Calculated properties

At the r2SCAN+rVV10 level, one HCl molecule on free-standing graphene with a six-atom hole (one ring) whose 6 rim atoms are replaced by O (at the transition state for passing through) (remark: within the noise) shows an imaginary wavenumber along the path with the sheet held still of 91 cm-1.